Calculated properties

Task: estimate the DFT (LDA) result for BeZn3SeTe3 [Cm].
Answer: calculated band gap 0.9 eV

Task: estimate the HISS result for NiLaO4 [P-1] (+1% uniaxial strain along [001]) (remark: doubtful).
Answer: calculated band gap 3.2 eV

Q: What does hybrid DFT (HSE06) give for In3Fe2Mn [Cmmm]?
A: The calculated band gap is 0.0 eV.

Task: estimate the WC result for LiAlI4 [I-4].
Answer: calculated band gap 3.6 eV

Task: estimate the hybrid DFT (HSE06) result for ε-TiO (+3% biaxial strain in the (0001) plane).
Answer: calculated band gap 0.0 eV

Q: What does mBJ give for Cu2GeS2Te [Imm2] (+2% uniaxial strain along [010])?
A: The calculated band gap is 0.5 eV.

Q: What does HISS give for GaInZrY [P4mm] (on the lattice of ScZrInGa)?
A: The calculated band gap is 0.0 eV.

Task: estimate the DFT (r2SCAN) result for Ni2WTa3 [Fmm2].
Answer: calculated band gap 0.0 eV

Task: estimate the HSE06+D3 result for HfRuI6 [P-31m] (+1.5% biaxial strain in the (0001) plane, other dimensions held).
Answer: calculated band gap 2.4 eV

Q: What does hybrid DFT (HSE06) give for RbAsCl3F [P1]?
A: The calculated band gap is 4.7 eV.

Q: What does hybrid DFT (HSE06) give for MgZnGa4O8 [R3m]?
A: The calculated band gap is 4.0 eV.
In experiments on Zn0.5Mg0.5Ga2O4 (alloy, spinel, Fd-3m), the optical gap is 4.75 eV (single crystal, 298 K, direct, from α² extrapolation, optical absorption).

Q: What does r2SCAN0 give for AgMgLiTe2 [I-4m2]?
A: The calculated band gap is 2.6 eV.

Task: estimate the DFT (r2SCAN) result for Ga2PSb [I-42d].
Answer: calculated band gap 1.2 eV

Q: What does hybrid DFT (HSE06) give for RbNa3Te2 [P-3m1] (on the lattice of RbAg3Te2)?
A: The calculated band gap is 1.8 eV.

Q: What does r2SCANh give for AlSe [R-3m] (on the lattice of AlTe)?
A: The calculated band gap is 1.4 eV.

Q: What does r2SCAN+rVV10 give for PtSBr2 [P2_1/m]?
A: The calculated band gap is 1.5 eV.

Task: estimate the HSE06+D3 result for Ga2TeS [P-3m1].
Answer: calculated band gap 1.5 eV

Task: estimate the hybrid DFT (HSE06) result for PtSe [P42/mmc].
Answer: calculated band gap 1.0 eV

Task: estimate the GLLB-SC result for Ge2STe [R3m] (at 2 GPa).
Answer: calculated band gap 0.8 eV

Task: estimate the hybrid DFT (HSE06) result for CaLaPt2As2 [P-3m1].
Answer: calculated band gap 0.0 eV

Task: estimate the AM05 result for CdHgSTe [R3m].
Answer: calculated band gap 0.0 eV

Q: What does hybrid DFT (HSE06) give for Al2Co3W [P4/mmm] (+0.75% biaxial strain in the (001) plane)?
A: The calculated band gap is 0.0 eV.

Q: What does r2SCAN+D3(BJ) give for Ag7CuS4 [Cm]?
A: The calculated band gap is 0.0 eV.

Task: estimate the M05 result for Ta4Sr2Pb3Ba3O18 [P-6].
Answer: calculated band gap 4.4 eV